DFT results

HSE06 hybrid DFT gives B on C's site next to Ga on Si's site in 4H-SiC [P63mc] (4H polytype, charge -1, spin 1/2, on the hexagonal site of Si and the quasi-cubic site of C, about Cs symmetry, nucleus: Si with 3 C at 1.89 to 1.90 Å and 1 B at 1.91 Å, 1.91 Å from the atom with the most spin) (remark: the isotropic part lacks core polarization) an isotropic ²⁹Si hyperfine coupling a of 20.9 MHz and an axial ²⁹Si hyperfine coupling b (A∥ = a + 2b) of 0.92 MHz.
PBEsol on HSE06 geometries predicts that a substitutional gold atom neighboring interstitial sodium in Si (charge -1, spin 1/2, about C1 symmetry, nucleus: Si with 3 Si at 2.32 to 2.40 Å, 1 Au at 2.46 Å and 1 Na at 2.76 Å, 3.85 Å from the atom with the most spin) (remark: rough, as it's sensitive to the k-mesh; the isotropic part lacks core polarization) has an isotropic ²⁹Si hyperfine coupling a of -25.7 MHz and an axial ²⁹Si hyperfine coupling b (A∥ = a + 2b) of -7.52 MHz.